Computed values

[LAK on r2SCAN geometries] 4H-SiC (P63mc) with Zn on 6.25% of the Si sites (3.0×10²¹ cm⁻³), periodic array of neutral dopants, site beside 4 C (hexagonal), at the undoped r2SCAN lattice, site symmetry 3m, no spin-orbit coupling (remark: not checked against measurements; another form is close in energy, and other methods may prefer it; its carriers are neither clearly free nor bound; the valence band edge is ill-defined): energy shift on doping of the lowest component of the split valence band maximum in the majority-spin channel = -0.243 eV, spectral weight of the lowest level of the split valence band edge (majority spin) = 56 %, energy of the second-lowest majority-spin VBM-derived level relative to the undoped VBM = 0.670 eV, spectral weight of the next-to-lowest majority-spin level formed by the splitting of the top of the valence band = 36 %
[HSE06 on r2SCAN geometries] In2O3 (cubic, Ia-3) with 6.25% Se occupancy of the In sublattice (1.9×10²¹ cm⁻³), periodic array of neutral dopants, site beside 6 O, at the undoped r2SCAN lattice, site symmetry 1, no spin-orbit coupling (remark: not checked against measurements; another form is close in energy, and other methods may prefer it): doping shift ΔEv of the lowest-energy component of the split VB edge = -0.246 eV, spectral weight of the lowest sublevel of the split valence band edge = 12 %, ΔE on doping of the 2nd-lowest split VBM level = 0.010 eV, spectral weight of the second-lowest VBM-derived level = 46 %
[LAK on r2SCAN geometries] zinc-doped 3C-SiC (F-43m) with [Zn_Si] = 7.6×10²⁰ cm⁻³ (1.56% of that sublattice), periodic array of neutral dopants, at the undoped r2SCAN lattice, no spin-orbit coupling (remark: not checked against measurements; the valence band edge is ill-defined): energy shift on doping of the lowest component of the split valence band maximum in the majority-spin channel = -0.204 eV, spectral weight of the lowest level of the split valence band edge (majority spin) = 40 %, energy of the second-lowest majority-spin VBM-derived level relative to the undoped VBM = 0.168 eV, spectral weight of the next-to-lowest majority-spin level formed by the splitting of the top of the valence band = 57 %
[LAK on r2SCAN+rVV10 geometries] N-substituted γ-InSe (R3m, 6.25% N on the Se site, 1.1×10²¹ cm⁻³), bulk layered crystal, periodic array of neutral dopants, site beside 3 In (in its layer's upper half, along z), at the undoped r2SCAN+rVV10 lattice, site symmetry 3m, no spin-orbit coupling (remark: not checked against measurements; another form is close in energy, and other methods may prefer it; its carriers are neither clearly free nor bound; the valence band edge is ill-defined): shift of the lowest minority-spin VBM-derived level upon doping = -0.669 eV, spectral weight of the lowest minority-spin level formed by the splitting of the top of the valence band = 27 %, energy shift on doping of the second-lowest component of the split valence band maximum in the minority-spin channel = 0.376 eV, minority-spin spectral weight of the second-lowest level of the split valence band edge = 64 %
[HSE06 on r2SCAN geometries] N-site-doped AlN (P63mc, [Sb]/([Sb]+[N]) = 2.78%, N_Sb = 1.3×10²¹ cm⁻³), periodic array of neutral dopants, at the undoped r2SCAN lattice, no spin-orbit coupling (remark: not checked against measurements): doping shift ΔEv of the lowest-energy component of the split VB edge = -0.170 eV, spectral weight of the lowest sublevel of the split valence band edge = 85 %, ΔE on doping of the 2nd-lowest split VBM level = 1.570 eV, spectral weight of the second-lowest VBM-derived level = 9 %